Simulation summary

Formula & Space group & Functional & Nearest-neighbour Ti–Nb distance [angstrom] & Shortest Ti–Ti distance [angstrom] \\
\hline
tetragonal NbTi$_3$ & I4/mmm & r2SCAN meta-GGA & 2.75 & 2.75 \\